Simulation summary

Within r2SCAN+rVV10, PdPt2S6 (P-3m1, trigonal) is found to have a net magnetic moment of 0.00 μB/atom.
BaAu2Sb2 (I4/mmm, tetragonal) was studied in r2SCAN, where its net magnetic moment equals 0.00 μB/atom.
LaAuCd (P-62m, hexagonal) was studied in r2SCAN, where its net magnetic moment equals 0.00 μB/atom.
Within r2SCAN+rVV10, RaInSn4 (P6/mmm) is found to have a net magnetic moment of 0.00 μB/atom.